First-principles data

Task: estimate the hybrid DFT (HSE06) result for Pb substituting for Sn in SnTe (Pnma) (1 in 16) (remark: doubtful: it includes the strain energy of another functional's geometry).
Answer: substitution energy -0.28 eV